Computed values

PBEsol on r2SCAN geometries gives diffusion of interstitial Ga in orthorhombic TiSi (space group #62) (axes b < c < a) (remark: not checked against measurements) a migration barrier (along [010]) of 2.00 eV, a migration barrier (in all three dimensions) of 2.15 eV, a solution energy at the highest saddle (against bulk Ga) of 5.99 eV, an energy of the true interstitial above the lowest form, where it takes a host atom's site of 0.20 eV and a migration barrier as a true interstitial, never resting on a host atom's site of 1.81 eV. PBEsol predicts that diffusion of the pair of substitutional Ni and a vacancy on Cu sites along the (112)[1-10] symmetric tilt grain boundary in θ-CuAl2 (remark: not checked against measurements; a path might leave an antisite behind; a lower path may exist) has a migration barrier (along [1-10]) of 2.46 eV, a migration barrier (along [11-1]) of 2.46 eV, a migration barrier in the easiest direction minus the bulk's of 0.95 eV and a migration barrier in the easiest direction minus the bulk's, plus the segregation energy of -0.07 eV. r2SCAN gives Mg migration by the vacancy mechanism in IrAl (space group Pm-3m) (on Ir's site, paired with a vacancy of Ir) (remark: not checked against measurements; the ideal crystal is unstable in this method; an upper bound; activation energies built on it missed their lab check) a migration barrier (in all three dimensions) of 5.12 eV and a top of the highest hop in which the guest moves (above the lowest guest-vacancy pair) of 1.58 eV. PBEsol gives diffusion of interstitial Cr in theta-Al₂O₃ (path: the lowest for long-range travel along one line, charge 0) (remark: not checked against measurements) a migration barrier of 0.07 eV. RPBE predicts that diffusion of the pair of substitutional Ru and a vacancy on Al sites in bulk Al3Sc (remark: the same calculation in r2SCAN missed its lab check) has a migration barrier of 1.83 eV. r2SCAN gives diffusion of the Al self-interstitial along the coincidence interface of NiAl(110) with N-terminated wurtzite AlN(000-1) (matched at 8:11 surface cells, rotated by 12.4°, AlN strained by 3.7% and -2.7%) (remark: this method missed its lab check; an idealized interface; the defect's lowest form includes an antisite, and might come apart; a path might leave an antisite behind; may depend on the cell's width) a migration barrier (along [001]) of 2.76 eV, a migration barrier in the easiest direction minus the bulk's of 1.55 eV and a migration barrier in the easiest direction minus the bulk's, plus the segregation energy of -3.73 eV. r2SCAN gives Mg migration by the interstitial mechanism in Ni3Si (space group Pm-3m) (remark: not checked against measurements) a migration barrier (in all three dimensions) of 1.80 eV and a solution energy at the highest saddle (against bulk Mg) of 5.96 eV. RPBE on r2SCAN geometries gives Ag diffusion by exchange with a vacancy in trigonal Al₃Ni₂ (space group #164) (on Al's site, paired with a vacancy of Al) (remark: not checked against measurements; an upper bound; activation energies built on it missed their lab check) a migration barrier (within the (001) plane) of 0.87 eV, a upper bound on the migration barrier (in all three dimensions) of 1.53 eV and a top of the highest hop in which the guest moves (above the lowest guest-vacancy pair) of 0.73 eV. r2SCAN predicts that In migration by the vacancy mechanism in wurtzite BeO (space group P63mc) (path: the lowest for long-range travel within one plane, on Be's site, paired with a vacancy of Be, charge -1) (remark: not checked against measurements) has a migration barrier of 2.17 eV. RPBE on r2SCAN geometries gives Ir migration by the interstitial mechanism in Ti2CN (space group I41/amd) (an ordered alloy) (remark: not checked against measurements) a migration barrier (along [100]) of 0.67 eV, a migration barrier (in all three dimensions) of 1.09 eV and a solution energy at the highest saddle (against bulk Ir) of 9.70 eV. optB86b-vdW on r2SCAN geometries gives diffusion of interstitial Ni in tetragonal Ta₄N₅ (space group #87) (remark: not checked against measurements) a migration barrier (along [001]) of 5.16 eV, a upper bound on the migration barrier (in all three dimensions) of 5.16 eV and a solution energy at the highest saddle (against bulk Ni) of 7.05 eV. RPBE on r2SCAN geometries gives Ga diffusion by exchange with a vacancy in hexagonal VN (space group #187) (on V's site, paired with a vacancy of V) (remark: not checked against measurements; a structure wasn't relaxed in its final electronic state; activation energies built on it missed their lab check) a migration barrier (within the (001) plane) of 2.49 eV, a upper bound on the migration barrier (in all three dimensions) of 2.85 eV and a top of the highest hop in which the guest moves (above the lowest guest-vacancy pair) of 0.88 eV.